First-principles data

compound & space group & theory & computed width of the largest electronic gap close to E$_{F}$ [eV] & computed E$_{LUMO}$ − E$_{HOMO}$ [eV] \\
\hline
Zn$_{2}$SiO$_{5}$ & Imm2 & DD-PBE0 & 6.437 & 6.437 \\